Computed values

MgCaBaAsP (Cmc2₁, #36), mobile holes (h⁺) by r2SCAN with spin–orbit coupling (remark: The undoped crystal's own electrons and holes change the coefficient by 10 μV/K or more up to 10¹⁸ per cm³ at 900 K, and the second set's often at heavier doping and lower temperature too. Those values hang on the gap, and on giving electrons and holes the same relaxation time. r2SCAN usually makes a gap too narrow. HSE06 gives these bands a gap of 1.29 eV) → Seebeck coefficient at 600 K (doping 1e+18 per cm³) 552 μV/K, Seebeck coefficient at 600 K (doping 1e+19 per cm³) 356 μV/K, Seebeck coefficient at 600 K (doping 1e+20 per cm³) 179 μV/K, Seebeck coefficient at 600 K (doping 1e+21 per cm³) 60 μV/K
MgSrSi (Pnma, #62), negative charge carriers (e⁻) by HSE06 with spin–orbit coupling → Seebeck coefficient at 600 K (doping 1e+18 per cm³) -246 μV/K, Seebeck coefficient at 600 K (doping 1e+19 per cm³) -308 μV/K, Seebeck coefficient at 600 K (doping 1e+20 per cm³) -163 μV/K, Seebeck coefficient at 600 K (doping 1e+21 per cm³) -90 μV/K
GeF₃ (Fm3̄m, #225), negative charge carriers (e⁻) by r2SCAN with spin–orbit coupling → Seebeck coefficient at 600 K (doping 1e+18 per cm³) -621 μV/K, Seebeck coefficient at 600 K (doping 1e+19 per cm³) -424 μV/K, Seebeck coefficient at 600 K (doping 1e+20 per cm³) -231 μV/K, Seebeck coefficient at 600 K (doping 1e+21 per cm³) -79 μV/K
PdSrF₆ (R3̄, #148), negative charge carriers (e⁻) by HSE06 with spin–orbit coupling (remark: The electrons are so heavy that they may hop rather than move in bands, which the calculation assumes) → Seebeck coefficient at 600 K (doping 1e+18 per cm³) -836 μV/K, Seebeck coefficient at 600 K (doping 1e+19 per cm³) -638 μV/K, Seebeck coefficient at 600 K (doping 1e+20 per cm³) -440 μV/K, Seebeck coefficient at 600 K (doping 1e+21 per cm³) -242 μV/K
vacancy-ordered double perovskite HfCs₂I₆, negative charge carriers (e⁻) by HSE06 with spin–orbit coupling → Seebeck coefficient at 600 K (doping 1e+18 per cm³) -728 μV/K, Seebeck coefficient at 600 K (doping 1e+19 per cm³) -529 μV/K, Seebeck coefficient at 600 K (doping 1e+20 per cm³) -331 μV/K, Seebeck coefficient at 600 K (doping 1e+21 per cm³) -132 μV/K
LaPS (Pnma, #62), mobile holes (h⁺) by HSE06 with spin–orbit coupling → Seebeck coefficient at 600 K (doping 1e+18 per cm³) 657 μV/K, Seebeck coefficient at 600 K (doping 1e+19 per cm³) 510 μV/K, Seebeck coefficient at 600 K (doping 1e+20 per cm³) 313 μV/K, Seebeck coefficient at 600 K (doping 1e+21 per cm³) 124 μV/K
layered perovskite MgK₂F₄, negative charge carriers (e⁻) by HSE06 with spin–orbit coupling → Seebeck coefficient at 600 K (doping 1e+18 per cm³) -509 μV/K, Seebeck coefficient at 600 K (doping 1e+19 per cm³) -313 μV/K, Seebeck coefficient at 600 K (doping 1e+20 per cm³) -136 μV/K
Ag4CdSi2S7 (Cc), electrons by r2SCAN with spin–orbit coupling → Seebeck coefficient at 600 K (doping 1e+18 per cm³) -402 μV/K, Seebeck coefficient at 600 K (doping 1e+19 per cm³) -212 μV/K, Seebeck coefficient at 600 K (doping 1e+20 per cm³) -71 μV/K
PO₂F (P2₁2₁2₁, #19), negative charge carriers (e⁻) by HSE06 with spin–orbit coupling → Seebeck coefficient at 600 K (doping 1e+18 per cm³) -513 μV/K, Seebeck coefficient at 600 K (doping 1e+19 per cm³) -316 μV/K, Seebeck coefficient at 600 K (doping 1e+20 per cm³) -138 μV/K
BaSrZr2O6 (Cmmm), holes by r2SCAN with spin–orbit coupling → Seebeck coefficient at 600 K (doping 1e+18 per cm³) 799 μV/K, Seebeck coefficient at 600 K (doping 1e+19 per cm³) 601 μV/K, Seebeck coefficient at 600 K (doping 1e+20 per cm³) 404 μV/K, Seebeck coefficient at 600 K (doping 1e+21 per cm³) 218 μV/K
PtBiSbO₆ (P3̄1c, #163), negative charge carriers (e⁻) by r2SCAN with spin–orbit coupling → Seebeck coefficient at 600 K (doping 1e+18 per cm³) -710 μV/K, Seebeck coefficient at 600 K (doping 1e+19 per cm³) -512 μV/K, Seebeck coefficient at 600 K (doping 1e+20 per cm³) -316 μV/K, Seebeck coefficient at 600 K (doping 1e+21 per cm³) -128 μV/K
Sr₇HfB₆O₁₈ (R3̄, #148), negative charge carriers (e⁻) by r2SCAN with spin–orbit coupling → Seebeck coefficient at 600 K (doping 1e+18 per cm³) -540 μV/K, Seebeck coefficient at 600 K (doping 1e+19 per cm³) -344 μV/K, Seebeck coefficient at 600 K (doping 1e+20 per cm³) -160 μV/K, Seebeck coefficient at 600 K (doping 1e+21 per cm³) -32 μV/K
BaS3O9 (P21), electrons by HSE06 with spin–orbit coupling (remark: The electrons are so heavy that they may hop rather than move in bands, which the calculation assumes) → Seebeck coefficient at 600 K (doping 1e+18 per cm³) -764 μV/K, Seebeck coefficient at 600 K (doping 1e+19 per cm³) -566 μV/K, Seebeck coefficient at 600 K (doping 1e+20 per cm³) -367 μV/K, Seebeck coefficient at 600 K (doping 1e+21 per cm³) -162 μV/K
RbZnH₂Se₂O₆Br (P2/c, #13), negative charge carriers (e⁻) by HSE06 with spin–orbit coupling → Seebeck coefficient at 600 K (doping 1e+18 per cm³) -614 μV/K, Seebeck coefficient at 600 K (doping 1e+19 per cm³) -417 μV/K, Seebeck coefficient at 600 K (doping 1e+20 per cm³) -229 μV/K, Seebeck coefficient at 600 K (doping 1e+21 per cm³) -95 μV/K
AlAgTeS (Cc, #9), negative charge carriers (e⁻) by HSE06 with spin–orbit coupling → Seebeck coefficient at 600 K (doping 1e+18 per cm³) -369 μV/K, Seebeck coefficient at 600 K (doping 1e+19 per cm³) -183 μV/K, Seebeck coefficient at 600 K (doping 1e+20 per cm³) -62 μV/K
RhAlO₃ (P6₃/mmc, #194), mobile holes (h⁺) by HSE06 with spin–orbit coupling (remark: The holes are so heavy that they may hop rather than move in bands, which the calculation assumes) → Seebeck coefficient at 600 K (doping 1e+18 per cm³) 900 μV/K, Seebeck coefficient at 600 K (doping 1e+19 per cm³) 702 μV/K, Seebeck coefficient at 600 K (doping 1e+20 per cm³) 503 μV/K, Seebeck coefficient at 600 K (doping 1e+21 per cm³) 305 μV/K
half-Heusler BiIrHf (F4̄3m, #216), mobile holes (h⁺) by r2SCAN with spin–orbit coupling (remark: The undoped crystal's own electrons and holes change the coefficient by 10 μV/K or more up to 10¹⁹ per cm³ at 300 K, up to 10²⁰ at 600 K and up to 10²⁰ at 900 K, and the second set's often at heavier doping and lower temperature too. Those values, of which some even have their sign reversed, hang on the gap, and on giving electrons and holes the same relaxation time. HSE06 gives these bands no gap) → Seebeck coefficient at 600 K (doping 1e+18 per cm³) -20 μV/K, Seebeck coefficient at 600 K (doping 1e+19 per cm³) 29 μV/K, Seebeck coefficient at 600 K (doping 1e+20 per cm³) 164 μV/K, Seebeck coefficient at 600 K (doping 1e+21 per cm³) 87 μV/K
UCaBa₂O₆ (P2₁/c, #14), mobile holes (h⁺) by r2SCAN with spin–orbit coupling → Seebeck coefficient at 600 K (doping 1e+18 per cm³) 784 μV/K, Seebeck coefficient at 600 K (doping 1e+19 per cm³) 586 μV/K, Seebeck coefficient at 600 K (doping 1e+20 per cm³) 387 μV/K, Seebeck coefficient at 600 K (doping 1e+21 per cm³) 185 μV/K
ScY₃O₆ (Ia3̄, #206), negative charge carriers (e⁻) by HSE06 with spin–orbit coupling → Seebeck coefficient at 600 K (doping 1e+18 per cm³) -527 μV/K, Seebeck coefficient at 600 K (doping 1e+19 per cm³) -330 μV/K, Seebeck coefficient at 600 K (doping 1e+20 per cm³) -150 μV/K, Seebeck coefficient at 600 K (doping 1e+21 per cm³) -41 μV/K
Ga₂SeS₂ (Imm2, #44), negative charge carriers (e⁻) by HSE06 with spin–orbit coupling → Seebeck coefficient at 600 K (doping 1e+18 per cm³) -406 μV/K, Seebeck coefficient at 600 K (doping 1e+19 per cm³) -219 μV/K, Seebeck coefficient at 600 K (doping 1e+20 per cm³) -103 μV/K
WO₅Te (Cc, #9), mobile holes (h⁺) by HSE06 with spin–orbit coupling → Seebeck coefficient at 600 K (doping 1e+18 per cm³) 685 μV/K, Seebeck coefficient at 600 K (doping 1e+19 per cm³) 487 μV/K, Seebeck coefficient at 600 K (doping 1e+20 per cm³) 294 μV/K, Seebeck coefficient at 600 K (doping 1e+21 per cm³) 126 μV/K
MgBi₂Te₄ (R3̄m, #166), negative charge carriers (e⁻) by r2SCAN with spin–orbit coupling (remark: The undoped crystal's own electrons and holes change the coefficient by 10 μV/K or more up to 10¹⁸ per cm³ at 300 K, up to 10¹⁹ at 600 K and up to 10¹⁹ at 900 K, and the second set's often at heavier doping and lower temperature too. Those values hang on the gap, and on giving electrons and holes the same relaxation time. r2SCAN usually makes a gap too narrow. HSE06 gives these bands a gap of 0.16 eV) → Seebeck coefficient at 600 K (doping 1e+18 per cm³) -104 μV/K, Seebeck coefficient at 600 K (doping 1e+19 per cm³) -157 μV/K, Seebeck coefficient at 600 K (doping 1e+20 per cm³) -97 μV/K
InBi (P4/nmm), electrons by r2SCAN with spin–orbit coupling (remark: The undoped crystal's own electrons and holes change the coefficient by 10 μV/K or more up to 10²⁰ per cm³ at 300 K, up to 10²¹ at 600 K and up to 10²¹ at 900 K, and the second set's often at heavier doping and lower temperature too. Those values, of which some even have their sign reversed, hang on the overlap, and on giving electrons and holes the same relaxation time. r2SCAN can close a real gap. HSE06 gives these bands no gap) → Seebeck coefficient at 600 K (doping 1e+18 per cm³) 40 μV/K, Seebeck coefficient at 600 K (doping 1e+19 per cm³) 39 μV/K, Seebeck coefficient at 600 K (doping 1e+20 per cm³) 28 μV/K, Seebeck coefficient at 600 K (doping 1e+21 per cm³) -58 μV/K
RbZnH₂Se₂O₆Cl (P2/c, #13), negative charge carriers (e⁻) by HSE06 with spin–orbit coupling → Seebeck coefficient at 600 K (doping 1e+18 per cm³) -607 μV/K, Seebeck coefficient at 600 K (doping 1e+19 per cm³) -409 μV/K, Seebeck coefficient at 600 K (doping 1e+20 per cm³) -218 μV/K, Seebeck coefficient at 600 K (doping 1e+21 per cm³) -84 μV/K
chalcopyrite InCuS₂ (I4̄2d, #122), negative charge carriers (e⁻) by HSE06 with spin–orbit coupling → Seebeck coefficient at 600 K (doping 1e+18 per cm³) -343 μV/K, Seebeck coefficient at 600 K (doping 1e+19 per cm³) -163 μV/K, Seebeck coefficient at 600 K (doping 1e+20 per cm³) -53 μV/K
Tl3AsO4 (P63), electrons by HSE06 with spin–orbit coupling → Seebeck coefficient at 600 K (doping 1e+18 per cm³) -639 μV/K, Seebeck coefficient at 600 K (doping 1e+19 per cm³) -444 μV/K, Seebeck coefficient at 600 K (doping 1e+20 per cm³) -267 μV/K, Seebeck coefficient at 600 K (doping 1e+21 per cm³) -108 μV/K
ZnTiO3 (R-3c), electrons by r2SCAN with spin–orbit coupling → Seebeck coefficient at 600 K (doping 1e+18 per cm³) -789 μV/K, Seebeck coefficient at 600 K (doping 1e+19 per cm³) -591 μV/K, Seebeck coefficient at 600 K (doping 1e+20 per cm³) -393 μV/K, Seebeck coefficient at 600 K (doping 1e+21 per cm³) -198 μV/K
Ca₅Ge₃ (I4/mcm, #140), negative charge carriers (e⁻) by HSE06 with spin–orbit coupling → Seebeck coefficient at 600 K (doping 1e+18 per cm³) -21 μV/K, Seebeck coefficient at 600 K (doping 1e+19 per cm³) -22 μV/K, Seebeck coefficient at 600 K (doping 1e+20 per cm³) -35 μV/K, Seebeck coefficient at 600 K (doping 1e+21 per cm³) -41 μV/K
Pd₄TiZr₂Sb₄ (I4̄2m, #121), mobile holes (h⁺) by HSE06 with spin–orbit coupling → Seebeck coefficient at 600 K (doping 1e+18 per cm³) 617 μV/K, Seebeck coefficient at 600 K (doping 1e+19 per cm³) 423 μV/K, Seebeck coefficient at 600 K (doping 1e+20 per cm³) 232 μV/K, Seebeck coefficient at 600 K (doping 1e+21 per cm³) 98 μV/K
BiCa₄SbO (I4mm, #107), mobile holes (h⁺) by r2SCAN with spin–orbit coupling (remark: The undoped crystal's own electrons and holes change the coefficient by 10 μV/K or more up to 10¹⁸ per cm³ at 900 K, and the second set's often at heavier doping and lower temperature too. Those values hang on the gap, and on giving electrons and holes the same relaxation time. r2SCAN usually makes a gap too narrow. HSE06 gives these bands a gap of 1.09 eV) → Seebeck coefficient at 600 K (doping 1e+18 per cm³) 491 μV/K, Seebeck coefficient at 600 K (doping 1e+19 per cm³) 300 μV/K, Seebeck coefficient at 600 K (doping 1e+20 per cm³) 140 μV/K, Seebeck coefficient at 600 K (doping 1e+21 per cm³) 38 μV/K
AuBa₂As (Fm3̄m, #225), negative charge carriers (e⁻) by HSE06 with spin–orbit coupling → Seebeck coefficient at 600 K (doping 1e+18 per cm³) -551 μV/K, Seebeck coefficient at 600 K (doping 1e+19 per cm³) -355 μV/K, Seebeck coefficient at 600 K (doping 1e+20 per cm³) -171 μV/K, Seebeck coefficient at 600 K (doping 1e+21 per cm³) -53 μV/K
BaTa2O6 (P-31m), electrons by HSE06 with spin–orbit coupling (remark: The electrons are so heavy that they may hop rather than move in bands, which the calculation assumes) → Seebeck coefficient at 600 K (doping 1e+18 per cm³) -872 μV/K, Seebeck coefficient at 600 K (doping 1e+19 per cm³) -674 μV/K, Seebeck coefficient at 600 K (doping 1e+20 per cm³) -475 μV/K, Seebeck coefficient at 600 K (doping 1e+21 per cm³) -278 μV/K